{"compound": "rock-salt CaO with 2 Mg for Ca in 16 formula units", "system": "one quasi-random cell, stress-free, space group Fmmm, pseudocubic axes a ≤ b ≤ c", "method": "DFT-PBEsol", "remark": "the same calculation in PBEsol on the r2SCAN+rVV10 structure missed its lab check", "optical permittivity along a": 3.82, "optical permittivity along b": 3.82, "optical permittivity along c": 3.82}
{"compound": "oxygen adatom on Si-terminated WSi2(112) (tetragonal) bearing 12.1 preadsorbed oxygen atoms per square nanometre", "system": "1.24 nm² cell", "method": "optB88-vdW//rev-vdW-DF2", "remark": "the same calculation in rev-vdW-DF2 missed its lab check on clean surfaces; the surface itself rearranges; the layer rearranges into a higher form than its reference, and a lower one may exist; may include a further rebuilding of the surface", "formation energy (against H2O(g) and H2(g)) [eV]": -1.26, "change in adsorption energy from the clean surface (positive if weaker) [eV]": -0.19}
{"compound": "SiH2Cl2* ⟶ SiHCl2* + H* on a 5.1 nm⁻² F-precovered, Si-terminated PtSi(011) surface (b < a < c)", "system": "1.58 nm² cell", "method": "RPBE//rev-vdW-DF2", "remark": "it binds differently on the clean surface", "energy of the transition state less that on the clean surface, both relative to the gas [eV]": 0.59}
{"compound": "partially F-terminated AlN(0001) (three F to every four top Al atoms)", "system": "surface Al atom (bonded to 3 N, and to C of the adsorbate; 1.7 Å below the adsorbate-free surface's top heavy atom) beside intact adsorbed InMe3, coverage 1.00 per nm²", "method": "HSE06 ΔSCF on r²SCAN+rVV10 geometries", "remark": "its lab check passed, but had no case like this; the slab has an unscreened polarization field; partly dissociated, with a bond stretched by over 18%; the slab's own field lowers the top's lines by roughly 0.55 eV against the substrate's; at best metastable, as a reacted form is lower; a bond of the surface opens", "core-level Al 2p3/2 binding-energy shift (relative to the substrate's own line) [eV]": -0.71}
{"compound": "the reaction Rh(MeCp)(chd)* → Rh(cyclo[C(CH2)CHCHCHCH])(chd)* + H* on Rh(211) precovered with 7.9 O per nm²", "system": "1.78 nm² cell, chd: 1,3-cyclohexadiene", "method": "harmonic transition-state theory on r²SCAN+rVV10//rev-vdW-DF2", "remark": "the same calculation in rev-vdW-DF2 missed its lab check on clean surfaces' barriers; the layer rearranges into a higher form than its reference, and a lower one may exist; the slab's lower magnetic state isn't used; may be too fast, as any rise to the separated fragments isn't counted", "log10 of the reaction probability per collision from the gas (300 °C, if the layer doesn't block it)": 0.0}
{"compound": "indium zinc oxide (amorphous, 5 In per 1 Zn)", "system": "H atom (neighbours In at 2.07 Å (which has 5 O), In at 2.15 Å (5 O), In at 2.25 Å (4 O); nearest O at 2.60 and 2.69 Å) at an O vacancy with one H 2.5 Å away (charge 0; as H on metal; the missing O was bonded to 3 In and 1 Zn; the metals nearest to the vacant site are In at 2.0 Å, In at 2.4 Å, In at 2.5 Å, In at 2.5 Å and Zn at 3.7 Å)", "method": "DFT-r2SCAN", "remark": "not checked against measurements; a learned potential made the glass; it may ionize in a larger cell; this form is never the stable one in HSE06", "isotropic ¹H hyperfine coupling [MHz]": 79, "principal ¹H hyperfine value (smallest in size) [MHz]": 76.6, "principal ¹H hyperfine value (middle in size) [MHz]": 77.5, "principal ¹H hyperfine value (largest in size) [MHz]": 82.8}
{"compound": "adsorbate-free Ru (0001) facet", "system": "Br atom (bonded to Si) of intact adsorbed SiBr4, coverage 0.99 per nm²", "method": "r²SCAN ΔSCF on r²SCAN+rVV10 geometries", "remark": "not checked against measurements; at best metastable, as a reacted form is lower; a charge-transfer final state, so the main line may lie higher", "core-level Br 3d5/2 binding-energy shift (relative to Br bonded to Si in gaseous SiBr4, after adding the adsorbate-free surface's work function) [eV]": -1.49, "final-state (screening) part of the Br 3d5/2 shift (relative to Br bonded to Si in gaseous SiBr4, after adding the adsorbate-free surface's work function) [eV]": -2.59}
{"compound": "beta-silicon nitride", "system": "P–Ti defect pair (PSi–TiSi), charge -2, spin 1/2, about C1 symmetry, nucleus: Ti with 4 N at 1.93 to 1.99 Å, part of the defect and with the most spin", "method": "r²SCAN on HSE06 geometries", "remark": "not checked against measurements", "quadrupole coupling eQVzz/h of ⁴⁷Ti [MHz]": -58.4}